DFT results

r2SCAN+rVV10 predicts that NaAg2CeCl8 (sodium silver cerium chloride) [P2/m, no. 10] has an electron effective mass m$_{e}$* along the b direction of 2.6 mₑ and a conduction-band effective mass at 18° from [101] of 12 mₑ.
DFT (r2SCAN) gives rhombohedral Sr$_{2}$Pd$_{3}$O$_{8}$ [R-3m] an effective mass of conduction electrons within the a–b plane of 2.3 mₑ and a c-axis electron effective mass of 1.9 mₑ.
r2SCAN+U predicts that monoclinic La$_{2}$Ni$_{2}$O$_{5}$ [C2/c] has an electron effective mass along a direction 3° from [100] of 1.6 mₑ, an electron effective mass m$_{e}$* along the b direction of 1.8 mₑ and an electron effective mass at 3° from the normal to the ab plane of 11 mₑ.
r2SCAN+rVV10 gives příbramite (CuSbSe2) [Pnma] an effective mass of electrons along the crystallographic a axis of 0.35 mₑ, an electron effective mass m$_{e}$* along the b direction of 0.57 mₑ and a c-axis electron effective mass of 0.73 mₑ.
DFT (r2SCAN) gives tetragonal PmYNb$_{2}$O$_{8}$ [I-4] an effective mass of conduction electrons within the a–b plane of 2.3 mₑ and a c-axis electron effective mass of 30 mₑ.
DFT (r2SCAN) predicts that Ca3PuHf2N6 [C2/m] has an electron effective mass at 18° from the normal to the ab plane of 0.24 mₑ, an electron effective mass m$_{e}$* along the b direction of 0.34 mₑ and an electron effective mass along a direction 18° from [100] of 0.58 mₑ.
DFT (r2SCAN) predicts that hexagonal Ca$_{2}$NAt [P6$_{3}$/mmc] has an effective mass of conduction electrons within the a–b plane of 0.32 mₑ and a c-axis electron effective mass of 0.20 mₑ.
r2SCAN+U gives tetragonal Ca$_{2}$VWO$_{6}$ [I4/m] an effective mass of conduction electrons within the a–b plane of 2.8 mₑ.
r2SCAN+rVV10 gives orthorhombic Cs$_{2}$FeTiS$_{4}$ [Fddd] an effective mass of electrons along the crystallographic a axis of 5.7 mₑ and an electron effective mass m$_{e}$* along the b direction of 5.8 mₑ.
r2SCAN+rVV10 predicts that monoclinic C$_{9}$H$_{10}$BF$_{3}$N$_{3}$P [P2$_{1}$] has an effective mass of electrons along the crystallographic a axis of 1.4 mₑ and an electron effective mass m$_{e}$* along the b direction of 16 mₑ.
r2SCAN+rVV10 gives monoclinic Na$_{2}$Ce$_{2}$NpS$_{6}$ [C2/m] an electron effective mass m$_{e}$* along the b direction of 10 mₑ and an electron effective mass along a direction 7° from [100] of 21 mₑ.
r2SCAN+U predicts that monoclinic Fe$_{15}$O$_{16}$ [C2/m] has an electron effective mass m$_{e}$* along the b direction of 7.2 mₑ, an electron effective mass along a direction 5° from [100] of 10 mₑ and an electron effective mass at 5° from the normal to the ab plane of 16 mₑ.
When Ru2Si3 (orthorhombic, Pbcn) is measured, the electron mass is 3.9 m_e (Hall mobility and Seebeck) and the electron mass is 3.9 m_e (derived from temperature dependence of transport, Hall mobility and Seebeck). DFT (r2SCAN) gives tetragonal ruthenium sesquisilicide [P-4c2] an effective mass of conduction electrons within the a–b plane of 1.1 mₑ and a c-axis electron effective mass of 3.5 mₑ.
DFT (r2SCAN) gives Ba3Np2O7 [I4/mmm] an effective mass of conduction electrons within the a–b plane of 1.6 mₑ and a c-axis electron effective mass of 13 mₑ.
r2SCAN+rVV10 predicts that rhombohedral Tl$_{4}$Dy$_{3}$YS$_{8}$ [R-3m] has an effective mass of conduction electrons within the a–b plane of 1.3 mₑ and a c-axis electron effective mass of 0.72 mₑ.
DFT (r2SCAN) predicts that K2GeF6 [P-3m1] has an effective mass of conduction electrons within the a–b plane of 0.64 mₑ and a c-axis electron effective mass of 0.73 mₑ.
DFT (r2SCAN) predicts that orthorhombic LaErO$_{3}$ [Pnma] has an effective mass of electrons along the crystallographic a axis of 2.2 mₑ, an electron effective mass m$_{e}$* along the b direction of 2.3 mₑ and a c-axis electron effective mass of 9.1 mₑ.
r2SCAN+U predicts that Cs5RbZnFeO5 [Cm] has a conduction-band effective mass at 4° from [101] of 0.41 mₑ, an electron effective mass m$_{e}$* along the b direction of 0.42 mₑ and a conduction-band effective mass at 3° from [10−1] of 0.53 mₑ.
r2SCAN+rVV10 gives rhombohedral Tl$_{3}$Bi$_{3}$PaSe$_{8}$ [R-3m] an effective mass of conduction electrons within the a–b plane of 0.49 mₑ and a c-axis electron effective mass of 0.35 mₑ.
r2SCAN+rVV10 predicts that triclinic Cd(C$_{2}$H$_{6}$OS)$_{2}$(SCN)$_{2}$ [P-1] has an electron effective mass along a direction 18° from [100] of 1.6 mₑ, an effective mass of electrons at an angle of 13° to the crystallographic b axis of 8.2 mₑ and an electron effective mass at 5° from the normal to the ab plane of 8.5 mₑ.
r2SCAN+U+rVV10 gives hexagonal cesium vanadium trichloride (CsVCl$_{3}$) [P6$_{3}$/mmc] an effective mass of conduction electrons within the a–b plane of 6.2 mₑ and a c-axis electron effective mass of 3.9 mₑ.
r2SCAN+U predicts that trigonal BaNiIrO$_{6}$ [P312] has an effective mass of conduction electrons within the a–b plane of 16 mₑ and a c-axis electron effective mass of 11 mₑ.
r2SCAN+rVV10 gives K2CeDySe4 [P2/m] an electron effective mass at 17° from the c axis of 1.9 mₑ and a m$_{e}$* perpendicular to that axis of 1.6 mₑ.
r2SCAN+rVV10 predicts that monoclinic PbBi$_{2}$O$_{4}$ [C2/m] has an electron effective mass at 6° from the normal to the ab plane of 0.64 mₑ, an electron effective mass along a direction 6° from [100] of 0.72 mₑ and an electron effective mass m$_{e}$* along the b direction of 1.5 mₑ.
r2SCAN+rVV10 predicts that orthorhombic FrLa$_{2}$CuS$_{4}$ [Cmcm] has an effective mass of electrons along the crystallographic a axis of 0.41 mₑ, an electron effective mass m$_{e}$* along the b direction of 1.0 mₑ and a c-axis electron effective mass of 1.8 mₑ.
r2SCAN+rVV10 predicts that triclinic C$_{14}$H$_{14}$Cl$_{2}$CuN$_{2}$O$_{2}$ [P-1] has an electron effective mass at 13° from the c axis of 26 mₑ.
r2SCAN+rVV10 predicts that C8H10N8O4Zn2 [C2/c] has an electron effective mass at 7° from the c axis of 2.7 mₑ, an electron effective mass at 7° from the normal to the bc plane of 9.8 mₑ and an electron effective mass m$_{e}$* along the b direction of 22 mₑ.
r2SCAN+rVV10 gives orthorhombic Ba$_{2}$BiFeS$_{5}$ [Pnma] an electron effective mass m$_{e}$* along the b direction of 1.6 mₑ, a c-axis electron effective mass of 9.4 mₑ and an effective mass of electrons along the crystallographic a axis of 15 mₑ.
r2SCAN+rVV10 predicts that monoclinic tetrahydroxydiboron (H$_{4}$B$_{2}$O$_{4}$) [P2$_{1}$/c] has an electron effective mass along a direction 3° from [100] of 1.1 mₑ, an electron effective mass m$_{e}$* along the b direction of 1.5 mₑ and an electron effective mass at 3° from the normal to the ab plane of 2.5 mₑ.
DFT (r2SCAN) gives CaVSeO6 [P-31c, no. 163] an effective mass of conduction electrons within the a–b plane of 4.4 mₑ and a c-axis electron effective mass of 48 mₑ.
r2SCAN+rVV10 gives monoclinic Na$_{2}$Sr$_{5}$Cl$_{12}$ [C2/m] an electron effective mass m$_{e}$* along the b direction of 0.45 mₑ, an electron effective mass at 2° from the normal to the bc plane of 0.48 mₑ and an electron effective mass at 2° from the c axis of 0.50 mₑ.
DFT (r2SCAN) gives Ba3MgPtO6 [R-3c] an effective mass of conduction electrons within the a–b plane of 7.4 mₑ and a c-axis electron effective mass of 6.5 mₑ.